r²SCAN+rVV10 run on tetragonal CHN, P = 4 GPa finished: calculated band-gap energy = 6.1 eV
M05-2X run on orthorhombic Ba2SnTeS6 (Pmn2_1, No. 31) finished: calculated band-gap energy = 3.4 eV
hybrid DFT (HSE06) run on tetragonal Ba2Ca2SbBiS (I4mm, No. 107) finished: calculated band-gap energy = 1.1 eV
DFT-PBEsol run on kesterite Cu2ZnSnS4, +2.4% equibiaxial strain in (110), other strain components zero (remark: doubtful: the gap is so narrow that the bands may be crossed or inverted) finished: calculated band-gap energy = 0.0 eV
SCAN0 run on triclinic CuFeBr2I2 (P1, No. 1), ε_biax = +2% in the (010) plane (remark: doubtful: the step to a band edge, which was taken from another method's bands, may not hold here) finished: calculated band-gap energy = 2.9 eV
hybrid DFT (HSE06) run on K4LiCuAsSb (Cm) finished: calculated band-gap energy = 1.6 eV
r²SCAN+SOC run on tetragonal ScTaAu8 (P4/m, No. 83) finished: calculated band-gap energy = 0.0 eV
AM05+SOC run on rhombohedral Hf2VS6 (R-3, No. 148), P = 1 GPa finished: calculated band-gap energy = 0.0 eV
PBEsol+DMFT run on hexagonal HoFe3Zn2 (P6/mmm, No. 191) (remark: 4f levels left out) finished: calculated band-gap energy = 0.0 eV
hybrid DFT (HSE06) run on tetragonal TiNi6Ga (P4/mmm, No. 123), under +5.4% shear between [100] and [001] finished: calculated band-gap energy = 0.0 eV
HLE16 run on trigonal ZrTi2Pt3Si3 (P3m1, No. 156), ε_biax = +2% in the (0001) plane finished: calculated band-gap energy = 0.6 eV
GW (G₀W₀@PBEsol) run on Mg2Si (Fm-3m) finished: calculated band-gap energy = 0.5 eV [expt.: band gap 0.77 eV (cubic)]